With PBEsol, we obtain for Cd(Ga) (4-fold site) in SrGa4 in I4/mmm, tetragonal (Cd doping level: 5%) a lattice constant a of 4.402 Å, a lattice constant c of 10.71 Å, a mean distance from the doped site to its 4 nearest neighbours of 2.697 Å and a change in volume per atom of 0.916 %. With PBE+D3(BJ), we obtain for GeSSe in P3m1 a lattice constant a of 3.504 Å, a lattice constant c of 11.61 Å, a density of 4.939 g/cm³, a mean distance to the nearest neighbour of 2.478 Å and a mean spacing of the layers of 5.807 Å. When GeSSe (β) is measured, the density is 3.6 g/cm³ (phase obtained by shock compression). Calculations on Ag(Zn) in Mg3ZnO4 in Pm-3m, cubic (site fraction 1/4) with PBE yield a lattice constant a of 4.304 Å, a mean distance from the doped site to its 6 nearest neighbours of 2.273 Å and a change in volume per atom of 2.226 %. Calculations on SiGe in Pm with PBEsol yield a lattice constant a of 6.797 Å, a lattice constant b of 3.934 Å and a lattice constant c of 6.799 Å. Calculations on N(O) in anatase-type ZrO2 in I4_1/amd, tetragonal (site fraction 1/20) with r²SCAN yield a lattice constant a of 4.026 Å, a lattice constant c of 10.70 Å, a mean distance from the doped site to its 3 nearest neighbours of 2.170 Å and a change in volume per atom of 0.633 %. With PBEsol, we obtain for Se substituting for I (site 1 of 2) in TlPbI3 in Cmcm (8.33% Se) a lattice constant a of 4.493 Å, a lattice constant c of 11.44 Å, a mean distance from the doped site to its 4 nearest neighbours of 2.931 Å and a change in volume per atom of -3.354 %. Calculations on γ′-Fe4C in Pm-3m with PBE yield a lattice constant a of 3.765 Å, a density of 7.322 g/cm³, a mean distance to the nearest neighbour of 2.039 Å and a mean distance from C to its 6 nearest neighbours of 1.883 Å. With PBEsol, we obtain for Ta2V in Fmmm, orthorhombic a lattice constant a of 3.213 Å, a lattice constant b of 4.579 Å, a lattice constant c of 13.27 Å, a density of 14.04 g/cm³, a mean distance to the nearest neighbour of 2.658 Å and a shortest distance between two atoms of 2.658 Å. Calculations on Ge2SbAuTe5 in P3m1, trigonal with rVV10 yield a lattice constant a of 4.301 Å and a lattice constant c of 16.39 Å. Calculations on In(Zn) in TiPdZn2 in P4/mmm, tetragonal (In doping level: 25%) with PBEsol yield a lattice constant a of 2.912 Å, a lattice constant c of 7.202 Å, a mean distance from the doped site to its 13 nearest neighbours of 2.883 Å and a change in volume per atom of 6.103 %. Calculations on I(Se) in Zn3SSeTe in P3m1, trigonal (site fraction 1/4) with PBE yield a lattice constant a of 4.162 Å, a lattice constant c of 10.16 Å, a mean distance from the doped site to its 4 nearest neighbours of 2.866 Å and a change in volume per atom of 4.472 %. With PBE, we obtain for Ga4P3As in Cm, monoclinic a lattice constant a of 13.04 Å, a lattice constant b of 3.936 Å, a lattice constant c of 6.812 Å and a β of the conventional cell of 100.1 °.